Compound  Space group  Case  Method  Result
MnCoNi6  P4/mmm  +3% shear strain between [100] and [001]  MACE-MPA-0 (machine-learned potential)  E(ε) − E(0) 4.034 meV/atom; shearing stress (τ) 3.842 GPa
tetragonal GeTiO3  P4mm  -  PBEsol  ρ 4.530 g/cc; nearest-neighbor distance averaged over all atoms 1.906 angstrom; unit cell dimension a 3.720 angstrom; mean bond length between the Ge site and its 8 nearest neighbours 2.499 angstrom